Within PET-MAD-S 1.6 (machine-learned potential), TiRhPt (P6₃/mmc, #194) is found to have a ΔHf of -0.86 eV per atom.
Within LDA, Ag₂ScPd₂ (C2/m, #12) is found to have a ΔHf of -0.48 eV per atom.